DFT results

O-vacancy–H complex near the SiO₂/Si₀.₇₅Ge₀.₂₅(001) interface (Si₀.₇₅Ge₀.₂₅ strained to Si), at a depth of 1.8 Å in amorphous SiO₂ from interface 1
functional: DFT-r2SCAN
remark: one site in one model; its depth differs with its charge; the same calculation in HSE06 missed its lab check
energy of the +1/0 transition level relative to the valence-band edge of Si₀.₇₅Ge₀.₂₅: 0.18 eV
energy of the 0/-1 transition level relative to the valence-band edge of Si₀.₇₅Ge₀.₂₅: 0.54 eV